crystal  space group  method  remark  theoretical band gap [eV]  measured
β-silver metavanadate  No. 8  an optimally tuned hybrid with spin-orbit coupling  -  3.75  -
LaYO₂(O₂)  No. 8  HSE  -  5.55  -
Ga4Al2O9  P-3c1  HSE  -  5.63  -
HfO2  P42/nmc  HSE  -  6.35  HfO2 (phase not stated): band gap = 5.6 eV (approximate, gate dielectric)
Ga3AlN4  Pm  DD-r2SCANH with spin-orbit coupling  -  4.38  Al0.25Ga0.75N (alloy): optical gap = 4.2 eV (film, nanostructure, 10 K, approximate absorption edge, waveguide layer in GaN quantum dot heterostructure, photoluminescence excitation)
ErPd₃S₄  No. 223  r²SCAN  4f levels left out  0.00  -
HgAu₂GeTe₂Se₂  No. 5  HSE  -  1.56  -
BiGeTe₃  No. 148  r2SCAN+rVV10  -  0.61  -
In₂GeSe  No. 122  G0W0 with spin-orbit coupling  -  0.24  -
ZnNi₇Al₁₆O₃₂  No. 8  r2SCAN+U  -  3.30  -
RbNa₂Ag₃P₂  No. 166  HSE  -  1.12  -
PbSi₂₆C₂₇  No. 216  r2SCANh  -  2.22  -
lithium dysprosium double tungstate  No. 13  DD-r2SCANH  4f levels left out  6.09  -
TlAgTe  No. 87  HSE  -  1.45  -
Sn₂Ge₄Te₇  No. 166  HSE  -  0.00  -
Li₁₆Tl₁₅Zn₁₆MnS₃₂  No. 1  r2SCANh  -  1.30  -
Bi4Te3Se3  Cm  HSE  -  0.66  -
Zn₈Ta₁₅MoN₃₂  No. 1  HSE  -  0.94  -
AgZn₂AlO₄  No. 121  DD-RSH-CAM with spin-orbit coupling  -  3.23  -
gamma-indium(III) selenide  -  HSE  -  2.02  band gap = 1.81 eV (γ)
thortveitite-type scandium pyrogermanate  -  DD-r2SCANH with spin-orbit coupling  -  7.77  -
TaCuGe24Si32P6  P1  HSE  -  0.38  -
Zn2SeS  P-4m2  HSE06+D3  -  2.85  -
TaPt₂Be  No. 123  r²SCAN  -  0.00  -